First-principles data

| crystal | symmetry | system | theory | remark | result |
|---|---|---|---|---|---|
| otherwise H-covered InN(0001) | - | reaction SiH3* + H* → SiH4(g) (recombinative desorption) at two neighbouring top atoms (In-SiH3 and In-H), H on three top atoms in four, 1.30 nm² cell | r²SCAN+rVV10 | its electronic state is in doubt | Si-H distance at the transition state (a bond that the reaction forms) 1.67 Å; In-Si distance at the transition state (a bond that the reaction breaks) 2.92 Å; In-H distance at the transition state (a bond that the reaction breaks) 2.00 Å; lower bound on the transition state's imaginary frequency 423 cm-1 |
| lone Ge ad-atom directly on MgO(100), with no layer in between | - | - | transition-state theory on r²SCAN+rVV10 | this method missed its lab check on barriers; assumes that the spin changes freely along the path | rate per path of hopping in the easiest direction (25 °C) 0.011 s⁻¹; rate per path of hopping in the easiest direction (100 °C) 7.0 s⁻¹; rate per path of hopping in the easiest direction (250 °C) 11000 s⁻¹; rate per path of hopping in the easiest direction (400 °C) 660000 s⁻¹ |
| Sc (scandium) | P63/mmc | (10-10) cleavage, cut across the 1.92 Å interlayer gap | r²SCAN | a lower, probably false magnetic state was set aside | traction (at a rigid opening of 1.05 Å) 12.1 GPa; traction (at a rigid opening of 1.4 Å) 10.9 GPa; traction (at a rigid opening of 1.9 Å) 8.12 GPa; traction (at a rigid opening of 2.6 Å) 4.57 GPa; traction (at a rigid opening of 3.6 Å) 1.58 GPa |
| amorphous InGaZnO4 | - | one Kr atom, at one cell's bottleneck, centred 1.62 Å from the nearest atom of the undisturbed glass, closest contact Kr to Zn 2.59 Å, at the transition state | r²SCAN+rVV10 | a learned potential made the glass; bonds of the glass change; a lower path may be missing | Bader charge of Kr 0.02 e; largest displacement of an atom of the glass 1.25 Å; strain energy of the glass 3.13 eV |
| SiC (carborundum) | P63mc | substitutional O on the C site at the (3,1) single Shockley stacking fault on the (0001) plane, polytype: 4H, Zhdanov order: towards the Si face, charge: 0, reference: same defect at the cubic site in bulk | PBEsol on rescaled r²SCAN geometries (VASP) | not checked against measurements; a lower structure may be missing | site energy (0.9 Å from the fault's middle towards the cation face, in cubic stacking) -0.027 eV; site energy (1.6 Å from the fault's middle towards the anion face, in cubic stacking) -0.288 eV |
| non-crystalline In-Ga oxide of metal composition In:Ga = 1:5 | - | O atom (bonded to 1 In and 2 Ga; 3.83 Å from the defect) at interstitial H (charge +1; as a hydroxyl; nearest metals Ga at 2.3 Å, Ga at 2.5 Å, Ga at 2.6 Å, Ga at 3.0 Å and Ga at 3.2 Å) | HSE06 on r²SCAN geometries | such values missed their lab check; a learned potential made the glass | quadrupole coupling C_Q of ¹⁷O 5.29 MHz |
| sphalerite-structure GaN:(Ca,Ge) with 4.17 at.% Ca and 4.17 at.% Ge relative to all cations | - | stress-free, Ga44Ca2Ge2N48 SQS supercell, one configuration | r²SCAN+rVV10 | not checked against measurements | lattice constant a 4.517 Å |
| hydrogenated silicon-rich silicon nitride (SRN, a-SiN:H, H atomic fraction 13%) represented by Si52N56H16 | - | one HF molecule, most stable site in a single supercell, center 2.29 Å from the nearest unperturbed host atom, shortest guest–host distance d(H–N) = 1.62 Å | PBE0-D3(BJ) on r²SCAN+rVV10 geometries | not checked against measurements; the glass is a bond-switching model; for the intact gas, which may also react with the glass | solution energy (from the free gas, negative if bound) -0.69 eV |